Al7Ag2Y2Sr [C2/m], neutral Y-on-Ag antisite (Y_Ag), supercell of 36 atoms by HSE06 -> DOS within ~0.4 eV of E_F 0.330 states/eV per atom